First-principles data

With DFT-PBE, we obtain for ScInO3 (space group R32, rhombohedral) (remark: doubtful) a m_h* (harmonic average over directions) of 1.465 m_0.